First-principles data

Cs2PaSnTe4 [P2/m]
functional: r²SCAN+rVV10
spontaneous magnetization: 0.036 T